[DD-PBE0 on HSE06 geometries] silicon (Si), Rh interstitial, charge 0, spin 1/2, about C2v symmetry, nucleus: Si with 4 Si at 2.34 to 2.39 Å and 1 Rh at 2.50 Å, 2.5 Å from the atom with the most spin, mean of 2 alike (remark: sensitive to the k-mesh; the isotropic part lacks core polarization): isotropic ²⁹Si hyperfine coupling a = -7.19 MHz, axial ²⁹Si hyperfine coupling b (A∥ = a + 2b) = -7.80 MHz